ωB97X-D3(BJ) run on gas-phase ligand exchange WH2Cp2 + Al(CH3)3 → WH2(CH3)Cp + Al(CH3)2Cp finished: entropy change of the reaction at 298 K and 1 bar = 42.8 J/(mol K), zero-point energy correction to the reaction enthalpy = -8.7 kJ/mol
ωB97X-D3(BJ) run on the gas-phase reaction Ru(C2H5)Cp(CO)2 + SiH3OH → Ru(OSiH3)Cp(CO)2 + C2H6, second reactant: a molecular model of a lone silanol, in its smallest model; surface modeled: silica finished: entropy change of the reaction at 298 K and 1 bar = -14.5 J/(mol K), zero-point energy correction to the reaction enthalpy = 0.4 kJ/mol
ωB97X-D3(BJ) run on vapor-phase conversion of TiBr₄ and SiH₃ into TiBr₃ and SiH₃Br by an abstraction mechanism finished: entropy change of the reaction at 298 K and 1 bar = 20.7 J/(mol K), zero-point energy correction to the reaction enthalpy = 8.3 kJ/mol
ωB97X-D3(BJ) run on gas-phase reaction Hf(MeCp)2(CH3)2 + Si(NH2)4 → Hf(MeCp)2(CH3)(NH2) + Si(CH3)(NH2)3, second reactant: a molecular model of an amino group; surface modeled: silicon nitride finished: entropy change of the reaction at 298 K and 1 bar = 26.1 J/(mol K), zero-point energy correction to the reaction enthalpy = -0.5 kJ/mol